We ran DFT-PBEsol on interstitial Mg in Si2N2O (space group Cmc21) (in the lowest form on its migration path) (remark: not checked against measurements) and found that its relaxation volume of the defect with charge +2, electron chemical potential at the VBM is -14.0 Å^3 and its trace of the relaxation volume tensor for q = +2, E_F at the CBM is 6.8 Å^3.

When an O atom (bonded to 4 In; 3.06 Å from the defect) at an O vacancy holding two H (charge 0; as two H on metals; the missing O was bonded to 3 In and 1 Ga; nearest metals Ga at 1.9 Å, In at 2.3 Å, In at 2.3 Å, In at 2.4 Å and In at 3.5 Å) in amorphous In-Ga-Zn oxide (In:Ga:Zn = 5:1:3) is calculated with DFT (r2SCAN) (remark: not checked against measurements; a learned potential made the glass; with the core hole its sign may differ), the initial-state O 1s binding energy relative to the average for oxygen in the defect-free film is 0.40 eV and the O 1s BE shift (initial state only, same atom, defective minus pristine) is 0.16 eV.

When the aqueous cleavage of the Mo-O bond of MoO2(OH)-OMoO2OH (a cluster model of MoO3) by water (3 further explicit waters, in pure water, hydrolysis) is calculated with ωB97M-V/SMD//B3LYP-D4 (remark: this method missed its lab check; rough, as its top isn't a saddle; the metal has fewer neighbors than in many solids, so may react far more easily than its film; the metal may hold too few waters; ωB97M-V's barriers on metals are below measured ones; forms with a further bridge, which can be much lower, were left out), the Gibbs energy of activation at 25 °C taken as the largest increase from the reactants or any preceding minimum is 25.4 kJ mol⁻¹ and the decadic logarithm of the Eyring–Polanyi rate per bond in s⁻¹ at 25 °C in neat water is 8.3.

When the reaction HfCp(NMe2)3 → Hf(C5H5)(NMe2)2* + NMe2* (HfCp(NMe2)3 = (cyclopentadienyl)tris(dimethylamido)hafnium) at a full inhibitor layer of bis(dimethylamino)dimethylsilane (bound by SiMe2(NMe2)2 → SiC4H12N* + C2H6N*; 1.3 per nm²) on clean tungsten (110) surface (1.48 nm² cell) is calculated with rev-vdW-DF2//r2SCAN+rVV10 (remark: not checked against measurements; the inhibitors move aside, over an unknown barrier), the energy change of reaction from isolated reactants to adsorbed products is 1.33 eV.

When w-ZnO:Mg with Mg at 50% of cation sites ((0001) film at +2% biaxial strain, one quasi-random Zn24Mg24O48 cell, single domain) is calculated with DFT (LDA) (remark: not checked against measurements), the e33 is 2.10 C/m2, the e31 is -0.64 C/m2, the e15 is -0.38 C/m2 and the e31,f is -2.44 C/m2.

We ran DFT (r2SCAN) on a Ga atom (bonded to 4 O; 3.44 Å from the defect) at interstitial H (charge +1; as a hydroxyl; nearest metals Zn at 2.5 Å, In at 2.6 Å, Ga at 2.6 Å, Zn at 2.6 Å and Zn at 2.8 Å) in InGaZnO4 (amorphous, low density, 4.75 g/cm³) (remark: not checked against measurements; a learned potential made the glass; includes a lasting rearrangement of the glass; without the cell's charged background, about 0.2 eV higher per unit of positive charge; with the core hole its sign may differ) and found that its initial-state Ga 1s binding energy relative to the average for gallium in the defect-free film is 0.26 eV and its Ga 1s BE shift (initial state only, same atom, defective minus pristine) is -0.20 eV.

We ran HSE06 (relaxed in HSE06) on the F-for-O substitution in amorphous In-Zn oxide with 1 In to every 2 Zn (at an O site originally bonded to Zn at 1.95 Å, Zn at 2.03 Å, In at 2.12 Å, In at 2.51 Å, Fermi level at the conduction band minimum, against ½F2 and ½O2) (remark: a learned potential made the glass; not checked against measurements; one site in one model) and found that its formation energy at charge +1 is -1.50 eV and its formation energy at charge -1 is 0.34 eV.

When the reaction O-H* + MoO2Cl2 → O-MoO2Cl* + HCl at a full inhibitor layer of butanethiol (bound by BuSH + OH* → C4H9S* + H2O; 3.1 per nm²), less one molecule per cell, on amorphous Ta2O5 surface with an OH density of 4.7 nm⁻² (1.27 nm² cell) is calculated with optB88-vdW//r2SCAN+rVV10 (remark: not checked against measurements; one patch of a glass that a learned potential made; the slab has a lower form), the energy change of reaction from isolated reactants to adsorbed products is -0.73 eV.